Calculated properties

The etch step (*N)2(*NH)SiF + HF(g) + NH3(g) → (*N)(*NH)SiF2 + *NH + NH3(g) (HF breaking the Si-N back bond (to *N), with NH3 as the proton's relay) on β-Si3N4(0001) with 6.0 F and 6.0 NH per nm² (1.50 nm² cell) was studied in transition-state theory on rev-vdW-DF2//r2SCAN+rVV10 (remark: r2SCAN+rVV10 missed its lab check on barriers), where its log10 of the rate constant of crossing the barrier in s⁻¹ (from the adsorbed state, 25 °C) equals -8.1, its log10 of the rate constant of crossing the barrier in s⁻¹ (from the adsorbed state, 250 °C) equals 0.4 and its log10 of the rate constant of crossing the barrier in s⁻¹ (from the adsorbed state, 600 °C) equals 5.0.
an MFM capacitor at 0 V (ferroelectric: tetragonal P4mm BaTiO₃ (001), both electrodes: Pt (001)) (17 cation planes, terminated by TiO₂, fcc Pt lattice-matched to the film, abrupt interfaces, single-domain polarization, all outermost cations at the top interface substituted by Sn, upward polarization (toward the top)) was studied in PBEsol on r2SCAN+rVV10 geometries (remark: not checked against measurements; carriers spilled into the film in r2SCAN+rVV10, so barriers and fields reflect a pinned band edge, not the interface in the reference capacitor), where its shift of the top interface's electron barrier from the stoichiometric interface's equals 1.64 eV.
Within r2SCAN+rVV10, tetragonal P42/nmc ZrO₂ with N occupying 3.12% of anion sites and compensating V_O on 1.56% of O sites (epitaxially matched to polar-phase (001) at +2% in-plane biaxial strain, oriented to minimize its own energy, Zr₃₂O₆₁N₂ cell) (remark: this method missed its lab check; the tetragonal cell is distorted, and is tetragonal only on average) is found to have an energy relative to the polar Pca21 film of -11.5 meV per formula unit.
Within r²SCAN, a single interstitial Ge atom in a-Ti₄₇N₃₃O₂₀ (relaxation started from the biggest holes in the network, averaged over sites) (remark: a learned potential made the glass) is found to have a Bader charge of Ge (at the easiest hop's saddle) of -0.35 e, a Bader volume of Ge (at the easiest hop's saddle) of 21.2 Å³, a magnetic moment of Ge (at the easiest hop's saddle) of 0 μB and a distance from Ge to its nearest atom (at the easiest hop's saddle) of 2.15 Å.
A C atom (bonded to H and 2 N; one of 2 alike) of intact adsorbed 1,2,4-triazole on amorphous Al₂O₃ with 7.2 OH groups/nm² (at a coverage of 0.90/nm²) was studied in r2SCAN ΔSCF on r2SCAN+rVV10 geometries (remark: not checked against measurements; one small patch, and a learned potential made the glass; the surface is metastable, as it has a lower form; less sure, as electrons probably drifted into a level that the hole pulls down), where its core-level C 1s binding-energy shift (relative to C bonded to H and 2 N in gaseous triazole, a mean over 2 such atoms) equals -0.34 eV and its final-state (screening) part of the C 1s shift (relative to C bonded to H and 2 N in gaseous triazole, a mean over 2 such atoms) equals -1.03 eV.
Sc on Sn's site in Zn2SnO4 in P4122 was studied in r²SCAN, where its unpaired electrons (charge +1) equals 0.0, its unpaired electrons (charge 0) equals 1 and its unpaired electrons (charge -1) equals 0.0.
Within r2SCAN on HSE06 geometries, bromine at the oxygen position (Br_O) in monoclinic Ga₂O₃ (charge +2, spin 1/2, on the O site with 3 Ga at a mean 1.91 Å, about C1 symmetry, nucleus: Ga with 4 O at 1.80 to 1.93 Å, 1.93 Å from the atom with the most spin) (remark: this charge is never the stable one) is found to have a quadrupole coupling eQVzz/h of ⁶⁹Ga of 28.7 MHz and a net spin on the atom (in its Voronoi cell) of -0.007 electrons.
Within r2SCAN molecular dynamics, the recoil ejection of H from the surface of (111)-oriented Ge slab with each top Ge atom singly terminated by H (single trajectory, topmost H bonded to 1 surface Ge atom and given 3.255 eV of kinetic energy along the outward normal, 1.25 nm² supercell, T = 0 K) is found to have a greatest force pulling the H back of 2.66 eV/Å, a rise of the H at the greatest force of 0.53 Å, an angle of its flight from the normal (as the H comes clear) of 0 degrees, a kinetic energy of its lateral motion (as the H comes clear) of 0.00 eV, a kinetic energy of the slab (as the H comes clear) of 0.02 eV and a largest displacement in the slab (as the H comes clear) of 0.03 Å.
Within rev-vdW-DF2, the elementary step Al(CH₃)₂Cl* → Al(CH₃)Cl* + CH₃* on Al₃Sc(111) (Al/Sc termination) precovered with 3.0 Cp per nm² (cell cross-section 2.03 nm^2) (remark: this method missed its lab check on clean surfaces' barriers; the surface itself rearranges; may include a further rebuilding of the surface) is found to have an activation barrier from the adsorbed reactant of 0.86 eV.
a single interstitial Ir atom in a-TiSi₂O₆ (q = +3, ensemble mean over amorphous models, lowest-energy site in each) was studied in r²SCAN (remark: a learned potential made the glass), where its Bader charge of Ir equals 1.42 e and its net spin moment equals 0.0 μB.
Within RPBE ΔSCF on r2SCAN+rVV10 geometries, a Si atom (in Cl3Si; bonded to 3 Cl, and to 3 Co of the surface) of the adsorbed product of the step SiCl4 → SiCl3* + Cl* on bare Co(0001) (coverage 1.19 per nm²) (remark: its lab check passed, but had no case like this; the product may have lower forms) is found to have a core-level Si 2p3/2 binding energy (from the Fermi level, calibrated to one measured line) of 101.27 eV.
The reaction Zr(NMe2)4 → Zr(NMe2)3* + NMe2* (dissociative adsorption) on clean monoclinic HfO₂(-111) (periodic surface cell, 1.31 nm²) was studied in HSE06-D3(BJ)//r2SCAN+rVV10 (remark: not checked against measurements), where its adsorption energy before reaction (negative if bound) equals -4.03 eV and its reaction energy (from the separated reactants to the product, at the best site found) equals -4.44 eV.
Within r²SCAN, the hydrogen-zinc pair (Hᵢ–Zn_Al) in 2H-AlN (net spin moment: 1 μB for charge +1, 0 μB for charge 0) (remark: one charge would lose its carrier to a band; such barriers missed their lab check, and real ones can be far lower) is found to have a classical capture barrier from the configuration-coordinate curves (hole capture at charge 0) of 0.19 eV.
Iron at the magnesium position (Fe_Mg) in MgO in Fm-3m (charge +2, spin 2, about D4h symmetry, nucleus: O with 1 Fe at 1.90 Å and 5 Mg at 2.14 to 2.39 Å, 1.9 Å from the atom with the most spin, mean of 4 alike) was studied in HSE06, where its isotropic ¹⁷O hyperfine coupling a equals -5.25 MHz, its axial ¹⁷O hyperfine coupling b (A∥ = a + 2b) equals 2.86 MHz, its quadrupole coupling eQVzz/h of ¹⁷O equals -5.30 MHz, its field-gradient asymmetry η equals 0.11, its net spin on the atom (in its Voronoi cell) equals 0.013 electrons and its net s spin on the atom (in its PAW sphere) equals 0.002 electrons.
An O atom (neighbours Ga at 1.83 Å (which has 4 O), Zn at 2.00 Å (4 O), In at 2.11 Å (5 O); 2.72 Å from the defect) at an O vacancy (charge 0; the missing O was bonded to 2 In and 2 Zn; nearest metals Zn at 1.8 Å, In at 1.9 Å, Zn at 2.1 Å, In at 2.4 Å and Ga at 3.4 Å) in amorphous indium gallium zinc oxide with an atomic ratio of In:Ga:Zn = 4:2:3 (spectral broadening 1 eV, measured ZnO peak used as the energy calibration standard) was studied in LAK with a full core hole on r2SCAN geometries (remark: such values missed their lab check; a learned potential made the glass), where its peak energy of the O K-edge absorption (5th of 5 peaks) equals 547.3 eV.
The boron-aluminum pair (B_N–Al_B) in hexagonal BN (at the measured lattice, charge +1, spin 1/2, about Cs symmetry, nucleus: B with 2 B at 1.59 to 1.60 Å, part of the defect and with the most spin) was studied in HSE06, where its quadrupole coupling eQVzz/h of ¹¹B equals -6.23 MHz, its field-gradient asymmetry η equals 0.76, its net spin on the atom (in its Voronoi cell) equals 0.495 electrons, its net s spin on the atom (in its PAW sphere) equals 0.047 electrons and its net p spin on the atom (in its PAW sphere) equals 0.227 electrons.